Within r2SCAN+rVV10, rhombohedral Hf₃O₃₀Pb₁₀Sn₇ (R3) is found to have a bulk modulus of 48 GPa.
Within Meep, on r2SCAN, tetragonal AlBi₂Ga (I-42d) is found to have an extinction ratio of the wire grid at 193 nm of 8.9 dB and a WGP transmittance at 193 nm of 27 %.
HfZr2N4 (Fd-3m) was studied in r2SCAN meta-GGA, where its shear modulus G equals 98 GPa and its Young's modulus equals 255 GPa.
Mg6HfV2O10 (P21/m) (temperature: 300) was studied in r2SCAN meta-GGA, where its four-phonon contribution to the total scattering rate of heat-carrying phonons at 300 K (BTE, r2SCAN) equals 10.0 % and its phonon mean free path at 50% cumulative lattice thermal conductivity at 300 K (BTE, r2SCAN) equals 14.1 nm.
Within r2SCAN meta-GGA, CaMg3O4 (Pm-3m) is found to have a clamped-ion dielectric permittivity ε(∞) of 3.25, a minimum optical phonon frequency at q = 0 of 214 cm⁻¹ and a maximum zone-center phonon frequency with LO-TO splitting of 711 cm⁻¹.
Within r2SCAN meta-GGA, hexagonal ClO₂Y₃ (P6₃/mmc) is found to have an average volume per atom of 17 Å³/atom.
Within r2SCAN meta-GGA, hexagonal N₃ScZr₂ (P6₃mc) is found to have a net spin moment of 0.0 μB/atom.
inverse spinel nickel gallium oxide (Imma) was studied in r2SCAN+U+rVV10, where its shear modulus G equals 93 GPa and its Young's modulus equals 245 GPa.
hexagonal tungsten tetraboride (P6₃/mmc) was studied in r2SCAN meta-GGA, where its intermediate-to-maximum principal plasma frequency ratio equals 0.47, its solar absorptance of a flat surface equals 50 %, its visible light transmittance of a film 10 nm thick equals 25 %, its −ε_1/ε_2 at 350 nm equals 0.00, its R at 350 nm equals 37 % and its reflectivity difference ΔR between polarisations at λ = 350 nm equals 5 points.
Within r2SCAN+rVV10, CsRbCdSnTe4 (I222) is found to have a bulk modulus of 19 GPa.
rhombohedral sodium metaniobate (R3c) was studied in r2SCAN, under hydrostatic pressure, where its bulk modulus B under hydrostatic conditions equals 119 GPa.
Within DFT (PBEsol), tetragonal LiN₅Ti₄ (I4/m) is found to have a calculated band gap E_g of 0.0 eV.
Within r2SCAN meta-GGA, hexagonal IrPtRe₆ (P-6m2) is found to have a density ρ of 21.40 g/cm³, an energy above the convex hull of competing phases of -2 meV per atom, a cohesive energy per atom of 7.51 eV atom⁻¹ and a D(E_F) of 0.56 per eV per atom.
trigonal CuLuTe₂ (P3m1) was studied in HSE06 hybrid DFT, where its calculated smallest direct band-gap energy E_g,dir equals 2.17 eV.
Within r2SCAN meta-GGA, orthorhombic CdInMg₅NaO₈ (Immm) is found to have a density ρ of 4.93 g/cm³, an energy above the convex hull of competing phases of 92 meV per atom and a cohesive energy per atom of 4.64 eV atom⁻¹.
SmAcBe2O5 (Cc) was studied in r2SCAN meta-GGA, where its clamped-ion dielectric permittivity ε(∞) equals 4.03, its minimum optical phonon frequency at q = 0 equals 56 cm⁻¹, its maximum zone-center phonon frequency with LO-TO splitting equals 926 cm⁻¹ and its mean polar phonon frequency equals 103 cm⁻¹.
A (10-17) slab of rhombohedral nickel(II) stannate (R3c) was studied in r2SCAN+U (remark: may be polar), where its surface energy per unit area equals 2.0 J/m^2.
triclinic Ba₅CaGa₂N₆ (P1) was studied in r2SCAN meta-GGA, where its density ρ equals 5.11 g/cm³, its energy above the convex hull of competing phases equals 37 meV per atom and its cohesive energy per atom equals 4.03 eV atom⁻¹.
cubic La₄Si₃ (I-43d) (temperature: 600, bands: hse06) was studied in Boltzmann transport with scattering in proportion to the density of states (r2SCAN's bands fitted to HSE06's, with spin-orbit coupling), where its S (undoped, T = 600 K, τ⁻¹ ∝ DOS) equals 36 uV/K.
orthorhombic CuLa₂SSbSe₄ (Pnma) was studied in r2SCAN, of the electrons alone, at long wavelengths, where its RI equals 3.639 and its birefringence Δn equals 0.323.
tetragonal Be₂S₄Si (I-4) was studied in r2SCAN+rVV10, where its formation energy from the elements equals -1.0 eV atom⁻¹.
Within r2SCAN meta-GGA, a (110) slab of cubic BaCdO₆Ti₂ (Fm-3m) (remark: perhaps lowered by a distortion) is found to have a surface energy per unit area of 0.7 J/m^2.
Within r2SCAN meta-GGA, CoNi2 (Pnma) is found to have a max. atomic moment of 2.01 Bohr magnetons, a J_s of 1.22 T, an absolute DOS spin polarization at E_F of 59 % and an energy gain of the FM state over the most stable alternative spin configuration of 96 meV per magnetic atom.
trigonal C₄Na₃S (P3m1) was studied in r2SCAN+rVV10, where its shear modulus G equals 32 GPa and its Young's modulus equals 80 GPa.
Within r2SCAN meta-GGA, monoclinic EuNb₄O₈Sr₂Te (P2₁/m) is found to have an average volume per atom of 16 Å³/atom.
Within r2SCAN+U, monoclinic copper(II) titanate (C2/m) is found to have a density ρ of 4.53 g/cm³ and an energy above the convex hull of competing phases of 71 meV per atom.
Within r2SCAN meta-GGA, tetragonal Be₂MgPt₂ (P4/mbm) is found to have a net spin moment of 0.0 μB/atom.
Within r2SCAN+rVV10, cubic SnTeTi₆ (Pm-3) is found to have a shear modulus G of 60 GPa and a Young's modulus of 154 GPa.
cubic Co₄Zn₉ (I-43m) (transition: Curie) was studied in r2SCAN linear response, Monte Carlo, where its Curie temperature from linear-response exchange parameters equals 693 K.
Within r2SCAN meta-GGA, monoclinic GaNb₂O₁₆ScSn₂Ti₂ (P2) is found to have a net spin moment of 0.0 μB/atom.
HgGeS (Cmc21) was studied in r2SCAN+rVV10, where its average volume per atom equals 24 Å³/atom.
Within HSE06, with r2SCAN's spin-orbit correction, HgGe2O5 (Pbam) (wavelength: 355, thickness: 2000, diameter: 80, bias: 5, gap: HSE06, bands: semilocal, hole mobility: 12.3) (remark: with an input set by hand) is found to have a calculated photodiode band gap of 2.29 eV.